formula & space group & method & result \\
\hline
tetragonal HfFe4As2 & P42/mnm, no. 136 & r2SCAN & electrons per atom (filled shells, Hf 5d) 3.3; band centre from the Fermi level (filled shells, Hf 5d) -3.08 eV; electrons per atom (filled shells, Fe 3d) 6.8; band centre from the Fermi level (filled shells, Fe 3d) -2.71 eV; electrons per atom (filled shells, As 4s) 1.5; band centre from the Fermi level (filled shells, As 4s) -12.93 eV \\
orthorhombic YMg2Zn10 & Fmmm, no. 69 & r2SCAN & electrons per atom (filled shells, Y 4d) 3.1; band centre from the Fermi level (filled shells, Y 4d) -1.89 eV; electrons per atom (filled shells, Zn 3d) 10; band centre from the Fermi level (filled shells, Zn 3d) -7.63 eV \\
tetragonal BaSr4Ti5O15 & P4/mmm, no. 123 & r2SCAN & electrons per atom (filled shells, Ba 5p) 5.9; band centre from the valence band top (filled shells, Ba 5p) -10.13 eV; electrons per atom (filled shells, Ti 3d) 2.0; band centre from the valence band top (filled shells, Ti 3d) -3.32 eV; electrons per atom (filled shells, O 2p) 5.1; band centre from the valence band top (filled shells, O 2p) -2.25 eV \\
Sc12Co5Al & Immm & r2SCAN & electrons per atom (filled shells, Sc 3d) 1.9; band centre from the Fermi level (filled shells, Sc 3d) -1.39 eV; electrons per atom (filled shells, Co 3d) 8.0; band centre from the Fermi level (filled shells, Co 3d) -1.74 eV; electrons per atom (filled shells, Al 3p) 3.0; band centre from the Fermi level (filled shells, Al 3p) -1.62 eV \\